Ti<sub>2</sub>VPtN (P4/mmm, No. 123) by SCAN (remark: doubtful: it includes the strain energy of another functional's geometry) → formation enthalpy -1.32 eV atom⁻¹
Fe3Ga2Si4 (Cmcm) by PBEsol → density of electronic states g(E) within roughly 0.4 eV on either side of the Fermi level 0.355 states/eV per atom, G<sub>VRH</sub> 107.6 GPa, Young's modulus (Voigt–Reuss–Hill average) 270.7 GPa, Poisson's ratio (Voigt–Reuss–Hill average) 0.258, isotropic aggregate V<sub>P</sub> 7.220 km s⁻¹, polycrystalline transverse sound velocity 4.122 km s⁻¹
CsPF<sub>4</sub> (C2, No. 5) by r2SCAN → calculated direct gap E<sub>g</sub>,dir 4.983 eV
CsPrS<sub>2</sub> (R-3m, No. 166) by PBEsol+U → atomic volume 30.5 Å^3/atom
antiperovskite Sr<sub>3</sub>SnO by PET-OMat-S (machine-learned potential) → atomic volume 27.9 Å^3/atom
trigonal BaSi2 (P-3m1), -3% uniaxial strain along [1-100] by r2SCAN → density of electronic states g(E) within roughly 0.2 eV on either side of the Fermi level 0.273 states/eV per atom, mean magnitude of the group velocity on the Fermi surface 5.812 10⁵ m/s, strain energy per atom 6.768 meV per atom, uniaxial stress (+ tensile, − compressive) -2.864 GPa
AuCu2Al (P4/mmm) by r2SCAN → atomic volume 13.7 Å^3/atom
Nb7Ru (I4/mmm) by PBEsol → density of electronic states g(E) within roughly 0.2 eV on either side of the Fermi level 0.788 states/eV per atom, G<sub>VRH</sub> 68.84 GPa, Young's modulus (Voigt–Reuss–Hill average) 185.5 GPa, C11 291.9 GPa, C12 182.6 GPa, C13 139.1 GPa
ScCuPb (P-62m, No. 189), (10-10)-plane biaxial strain: -0.8% by PET-MAD-S 1.6 (machine-learned potential) → atomic volume 19.7 Å^3/atom
Ba4YSbO8 (Cmmm) by SevenNet-0 (machine-learned potential) → atomic volume 17.7 Å^3/atom
Ga<sub>4</sub>P<sub>3</sub>F<sub>3</sub> (Cm, No. 8) by PBEsol (remark: doubtful: the cells may differ in a second way, such as a distortion that only some of them made, so their differences needn't come from the stated change) → hole effective mass (harmonic mean over directions) 0.299 m_e
Ti<sub>3</sub>VN<sub>4</sub> (Cmmm, No. 65), (001)-plane biaxial strain: -0.75% by PET-OMAD-S (machine-learned potential) → atomic volume 9.0 Å^3/atom